Computed values

| crystal | space group | theory | formation energy [eV/atom] |
|---|---|---|---|
| potassium iron niobium oxide (KFe$_3$Nb$_4$O$_{12}$) | #204 | r²SCAN+U | -2.4 |
| Mo$_2$NiB$_2$H | #127 | DFT-r2SCAN | -0.3 |
| yttrium ruthenium oxide (YRuO$_3$) | #63 | DFT-r2SCAN | -2.4 |
| FeIn$_2$O$_5$H | #15 | r²SCAN+rVV10 | -1.6 |
| RbK₃Ni₄O₈ | Cmm2 | DFT-r2SCAN | -1.2 |
| lithium rhodium arsenide (Li$_4$Rh$_7$As$_6$) | #229 | DFT-PBE | -0.6 |
| Re2FeB2 | Immm | DFT-r2SCAN | -0.2 |
| Ba$_5$AuBi$_2$ intermetallic | #140 | DFT-PBE | -0.7 |
| antifluorite K$_2$Po | - | r²SCAN+rVV10 | -1.1 |
| cesium strontium sulfide (Cs$_2$Sr$_8$S$_9$) | #166 | DFT-r2SCAN | -2.2 |
| Zr$_2$SbAs | #160 | DFT-r2SCAN | -1.1 |
| YPtSi | Pnma | DFT-r2SCAN | -1.3 |
| Na$_2$Mn$_2$SbAs | #99 | DFT-r2SCAN | -0.6 |
| sodium copper beryllium phosphide (Na$_2$CuBe$_3$P$_3$) | #194 | r²SCAN+rVV10 | -0.4 |
| hafnium iridium silicide (HfIrSi) | #198 | DFT-PBE | -0.7 |
| Tl$_2$HgGeSe$_4$ | #121 | DFT-r2SCAN | -0.4 |